the gas-phase reaction ZrH2 → ZrH + H was studied in PBE0-D3(BJ) (remark: a ground state's spin is unsure), where its Zr-H distance to the leaving ligand in the reactant equals 1.859 Å, its total Wiberg-Mayer bond order to the leaving ligand equals 0.89, its relaxed force constant of the bond that breaks equals 153 N/m, its Bader charge on the leaving ligand in the reactant equals -0.57 e and its electronic dissociation energy to unrelaxed fragments equals 291 kJ/mol.

the gas-phase reaction ZrH(OMe)3 → Zr(OMe)3 + H was studied in PBE0-D3(BJ), where its Zr-H distance to the leaving ligand in the reactant equals 1.874 Å, its total Wiberg-Mayer bond order to the leaving ligand equals 0.83, its relaxed force constant of the bond that breaks equals 151 N/m, its Bader charge on the leaving ligand in the reactant equals -0.58 e and its electronic dissociation energy to unrelaxed fragments equals 323 kJ/mol.